Calculated properties

Formula  Case  Theory  Energy relative to the unstrained cell [meV/atom]  Mean in-plane stress, positive in tension [GPa]
hexagonal diamond Si  (0001) biaxial strain, ε = +3%  SCC-DFTB (tight binding)  24.60  6.184